DFT results

WSeTe in R3m, sheet, 3 layers / DFT (LDA) (remark: doubtful) / EA: 3.32 eV
CaMg2Sb2 (10-11) in P-3m1, 14.2 Å thick layer / DFT-PBE / EA: 3.90 eV
Al2NP (11-20) in R3m, 3.4 Å thick layer / DFT-HSE06 / EA: 2.87 eV
Zn2SSe (010) in Cm, 5.8 Å thick layer / DFT-PBEsol / EA: 3.53 eV
GeSb2Te4 in R3m, nanosheet, 1-layer-thick film / optB88-vdW (remark: doubtful) / EA: 4.91 eV
Ga2TeSe in R3m, nanosheet, thickness of 3 layers / PBE+D3(BJ) (remark: doubtful) / EA: 3.88 eV
tetragonal SnO, nanosheet, thickness of 2 layers / PBEsol+D3 / EA: 3.49 eV [measured: SnO (P4/nmm): electron affinity 3.8 eV (printed film about 4 nm thick, UPS)]
Ga2SeS in P3m1, nanosheet, thickness of 3 layers / DFT (LDA) (remark: doubtful) / EA: 4.25 eV
B3Sb2As in Imm2, (100) surface, 3.6 Å film / DFT (LDA) / EA: 4.27 eV
BiSb3S3Te3, nanosheet / HSE06@PBE (remark: doubtful) / EA: 4.01 eV
PbCdSeTe (11-20) in R3m, 4.4 Å thick layer / DFT-HSE06 / EA: 2.98 eV
LaY2LuO6 (11-20) in P3m1, 7.4 Å thick layer / HSE06@PBE / EA: 1.24 eV
M'-YTaO4 in P2/c, (010) surface, 10.8 Å film / DFT (LDA) / EA: 3.72 eV
Cu2InAlO4 (10-10) in P-3m1, 10.6 Å thick layer / DFT-r2SCAN / EA: 4.19 eV
Al3BN4, nanosheet / DFT-PBEsol / EA: 2.44 eV
wurtzite AlN in P63mc, (10-10) surface, 10.8 Å film / HSE06@PBE / EA: 2.72 eV [measured: AlN (wurtzite, P63mc): electron affinity 1.9 eV (298 K)]